Calculated properties

## sinoite (Si₂N₂O), C–C defect pair (CN–CN), charge +1, spin 1/2, about C1 symmetry, nucleus: Si with 1 O at 1.61 Å, 2 N at 1.72 Å and 1 C at 1.87 Å, 1.87 Å from the atom with the most spin
r2SCAN on HSE06 geometries results
remark: this charge is never the stable one
net spin on the atom (in its Voronoi cell): 0.000 electrons

## Si, vanadium interstitial defect, charge 0, spin 5/2, about Td symmetry, nucleus: Si with 4 Si at 2.31 to 2.41 Å and 1 V at 2.49 Å, 2.49 Å from the atom with the most spin, mean of 4 alike
hybrid DFT (HSE06) results
remark: the ground state is unsure
net spin on the atom (in its Voronoi cell): 0.166 electrons
net s spin on the atom (in its PAW sphere): -0.003 electrons
net p spin on the atom (in its PAW sphere): 0.031 electrons
net d spin on the atom (in its PAW sphere): 0.013 electrons

## beta-Si₃N₄ (P6₃/m), C substitutional on Si (CSi), charge -3, spin 1/2, about C1 symmetry, nucleus: Si with 4 N at 1.71 to 2.13 Å and 1 C at 1.94 Å, 1.94 Å from the atom with the most spin
PBEsol on HSE06 geometries results
remark: this charge is never the stable one
net spin on the atom (in its Voronoi cell): 0.000 electrons

## 4H-SiC (P63mc), Cl on C's site next to a vacancy of Si, 4H polytype, charge +2, spin 3/2, on the hexagonal site of Si and the quasi-cubic site of C, about Cs symmetry, nucleus: Si with 4 C at 1.84 to 1.90 Å, 1.84 Å from the atom with the most spin
DD-PBE0 on HSE06 geometries results
remark: a state with opposed spins is lower; the ground state is unsure
net spin on the atom (in its Voronoi cell): 0.013 electrons

## monoclinic HfO₂ (P2₁/c), N interstitial defect (Nᵢ), charge +2, spin 1/2, about C1 symmetry, nucleus: Hf with 7 O at 2.06 to 2.27 Å and 1 N at 2.40 Å, 2.4 Å from the atom with the most spin
DD-PBE0 on HSE06 geometries results
net spin on the atom (in its Voronoi cell): -0.007 electrons

## zircon-type HfSiO₄, vacancy–vacancy defect pair (VHf–VO), charge -3, spin 1/2, about Cs symmetry, nucleus: Si with 3 O at 1.63 Å, with the most spin
DD-PBE0 on HSE06 geometries results
net spin on the atom (in its Voronoi cell): 0.623 electrons

## C-type Y₂O₃, missing Y atom (VY), charge 0, spin 1/2, on the Y site with 6 O at a mean 2.28 Å, about C2 symmetry, nucleus: Y with 6 O at 2.19 to 2.61 Å, 2.61 Å from the atom with the most spin, mean of 2 alike
DD-PBE0 on HSE06 geometries results
net spin on the atom (in its Voronoi cell): -0.001 electrons

## InP, missing P atom (VP), charge +2, spin 1/2, about C3v symmetry, nucleus: In with 3 P at 2.51 Å, with the most spin, mean of 3 alike
r2SCAN on HSE06 geometries results
remark: this charge is never the stable one
net spin on the atom (in its Voronoi cell): 0.163 electrons